Ti2Si2O7 in C2/m by r2SCAN+rVV10 -> lowest Γ-point optical vibrational wavenumber 142 1/cm
GdGaCl in R-3m by DFT-HSE06 -> theoretical bandgap energy 0.00 eV
LuP3O9 in Cc by r2SCAN, static, by perturbation theory -> maximum static SHG coefficient for parallel polarizations 0.72 pm/V, static powder d_eff 0.437 pm/V
ZnBeSe2 in I-42d by DD-r2SCANH with spin-orbit coupling -> DD-r2SCANH minimum direct gap minus fundamental gap 0.00 eV
TlEr3Te2 in Immm by r2SCAN+rVV10 -> formation energy from the elements -1.20 eV per atom
NbSe5 in C2/m by rev-vdW-DF2 -> density ρ 5.76 g cm⁻³, decomposition energy (negative if stable) 94 meV atom⁻¹, total density of states (TDOS) at EF 0.37 per eV per atom
TbSnO3Cl in C2/m by r2SCANh, of the electrons alone, at long wavelengths -> refractive index anisotropy (Δn) 0.039, RI 1.873
FeOBr in Pmmn by r2SCAN+U -> theoretical min. direct gap 1.68 eV, theoretical E_gap with SO coupling 1.65 eV
ZnZr6N4 in Cmcm by DFT-r2SCAN -> r2SCAN superconducting coherence length in the clean limit 522 nm, λL (clean limit, r2SCAN) 74 nm, λep⟨(ħω)²⟩ with the r²SCAN functional 518 meV², logarithmically averaged phonon energy ħω_log 26.1 meV
Cu3NbSe2S2 in Cmm2 by HSE06 with spin-orbit coupling -> HSE06 linear spin-splitting constant α_CBM 0.10 eV Å, overall proportion of CBM spin polarization along one axis from HSE06 83 %, HSE06+SOC band gap indirectness (E_dir − Eg) 0.55 eV, HSE06-calculated overall uniaxial share of spin polarisation at the valence band edge 81 %, HSE06 VBM valley splitting 0.000 meV, Rashba character of the spin texture around the conduction band minimum in HSE06 12 %
InBi in Fm-3m, (100) slab by r2SCAN+rVV10 -> WF 4.29 eV
SrCuSn2 in Cmcm by DFT-r2SCAN -> net magnetic moment μ 0.00 μB/atom
wolframite-type ScTaO4 by Boltzmann equation in r2SCAN -> fractional contribution of intermode tunnelling to κph at T = 300 K from the phonon Boltzmann equation in r2SCAN 4.09 %, κL,max/κL,min at 300 K (r2SCAN, BTE) 1.76, lattice thermal conductivity along the least conductive direction at 300 K (BTE, r2SCAN) 6.74 W/m-K, mean ratio of phonon line width to phonon frequency at 300 K (DFT-BTE, r2SCAN) 1.58 %, average κL (r2SCAN, 300 K) 9.45 W/m-K
BaLaSmCuO5 in Cmmm by r2SCAN+rVV10 -> B0 136 GPa
Sc2In2N in R-3m by DFT-r2SCAN -> net magnetic moment μ 0.00 μB/atom
KSr8 in I4/mmm, (110) slab by DFT-r2SCAN -> surface energy 0.30 J/m^2
Ba3Pt2Zn2As4 in C2/m by r2SCAN, with independent particles -> 365 nm k value of the film 2.05, optical constant n of the film at a wavelength of 365 nm 2.63
Hg3BeSe4 in I-42m by r2SCAN+rVV10 -> density ρ 7.59 g cm⁻³, decomposition energy (negative if stable) 38 meV atom⁻¹, E_coh per atom 2.50 eV per atom
NaSr4B3N6 in Im-3m, (310) surface by DFT-r2SCAN -> surface energy 1.25 J/m^2
FeIrBr6 in P-31c by r2SCAN+U+rVV10 -> density ρ 5.68 g cm⁻³, decomposition energy (negative if stable) -3 meV atom⁻¹
Hf3C2O in C2/m, (131) slab by r2SCAN+rVV10 -> surface energy 2.11 J/m^2
CaAuGa in Pnma, (100) surface by DFT-r2SCAN -> surface energy 1.01 J/m^2
Li2La2Si3 in Cmcm by DFT-r2SCAN -> density ρ 4.23 g cm⁻³, decomposition energy (negative if stable) -12 meV atom⁻¹, E_coh per atom 4.26 eV per atom, total density of states (TDOS) at EF 0.14 per eV per atom
CaSb in Fm-3m by DFT-r2SCAN -> V/N 32.7 Å^3/atom